With GGA-PBEsol, we obtain for Rh₆Sn₅B₂ in P6̄2m, hexagonal (r2SCAN-optimized geometry) a ⟨v_F⟩ of 5.38 ×10⁵ m/s.

Calculations on the reaction Si-C + H2O → Si-OH + H-C of one molecule with one Si-C bond in amorphous silicon oxycarbide with 9% C and no H (modelled as Si42C10O64) (mean over 3 typical bonds) with PBE0-D3(BJ) on r2SCAN+rVV10 geometries (remark: the same calculation in r2SCAN+rVV10 missed its lab check on reaction energies; the glass is a bond-switching model) yield a net reaction energy E_rxn (reference: molecule in vacuum and empty glass matrix, negative values favorable) of 0.74 eV.